DFT results

r²SCAN with hybrid band edges predicts that a-ScTaO$_{4}$ on top of Si (remark: a learned potential made the glass; this method failed its lab check) has a conduction band offset (ScTaO$_{4}$ minus Si) of 0.78 eV and a valence band offset (barrier for holes from Si into ScTaO$_{4}$) of 3.846 eV.
r²SCAN+rVV10 with HSE06 band edges gives ZrTe$_{3}$(001) on top of CdTe(110) (remark: this method failed a lab check: a barrier's change between two metals on one substrate) a Schottky barrier to the conduction band of 0.78 eV and a Schottky barrier to the valence band of 0.51 eV.
r²SCAN with hybrid band edges gives amorphous Nb0.6Hf0.4O1.67N0.42 on InGaAs2 (remark: a learned potential made the glass; this method failed its lab check) a conduction band offset (Nb$_{0.6}$Hf$_{0.4}$O$_{1.67}$N$_{0.42}$ minus InGaAs$_{2}$) of 1.334 eV and a valence band offset (barrier for holes from InGaAs$_{2}$ into Nb$_{0.6}$Hf$_{0.4}$O$_{1.67}$N$_{0.42}$) of 2.033 eV.
r²SCAN+rVV10 with HSE06 band edges gives P63/mmc Pm(0001) on Cm ScAl3N4(010) [wurtzite (11-20)] (remark: this method failed a lab check: a barrier's change between two metals on one substrate; 4f levels left out) a Schottky barrier to the conduction band of 2.06 eV and a Schottky barrier to the valence band of 2.98 eV.
r²SCAN+rVV10 with HSE06 band edges predicts that NbSe$_{2}$/1L-ZrSe$_{2}$ (remark: this method failed a lab check: a barrier's change between two contacts, against spectra) has a Schottky barrier to the conduction band of 0.751 eV and a Schottky barrier to the valence band of 0.292 eV.
r²SCAN with hybrid band edges gives a-Nb$_{0.9}$B$_{0.1}$O$_{1.75}$N$_{0.44}$ on top of GaN (remark: a learned potential made the glass; this method failed a lab check: barrier for electrons) a conduction band offset (Nb$_{0.9}$B$_{0.1}$O$_{1.75}$N$_{0.44}$ minus GaN) of 0.634 eV.
r²SCAN+rVV10 with HSE06 band edges gives a Bi(0001) coating on bixbyite-type In$_{2}$O$_{3}$(110) a Schottky barrier to the conduction band of 0.24 eV.
r²SCAN with HSE06 band edges gives Sn4As3 on Si(111) (remark: this method failed its lab check) a Schottky barrier to the conduction band of 0.17 eV and a Schottky barrier to the valence band of 0.95 eV.
r²SCAN+rVV10 with HSE06 band edges gives a Re(0001) coating on anatase-type TiO$_{2}$(101) a Schottky barrier to the conduction band of 0.23 eV.
r²SCAN with hybrid band edges predicts that a-B$_{0.9}$Mg$_{0.1}$O$_{1.45}$ on top of GaN (remark: a learned potential made the glass; this method failed a lab check: barrier for electrons) has a conduction band offset (B$_{0.9}$Mg$_{0.1}$O$_{1.45}$ minus GaN) of 4.41 eV.
r²SCAN with HSE06 band edges gives the AlN(0001)–YRh$_{5}$ interface (remark: this method failed its lab check) a Schottky barrier to the conduction band of 3.02 eV and a Schottky barrier to the valence band of 2.58 eV.
r²SCAN with HSE06 band edges gives ErSb on AlGaN2(0001) (remark: this method failed its lab check; 4f levels left out) a Schottky barrier to the conduction band of 1.23 eV and a Schottky barrier to the valence band of 2.96 eV.